DFT results

Task: estimate the SevenNet-l3i5 (machine-learned potential) result for Au₄PtY (F4̄3m, cubic).
Answer: frequency of the lowest Γ-point optical mode (negative values denote imaginary frequencies) -45.34 1/cm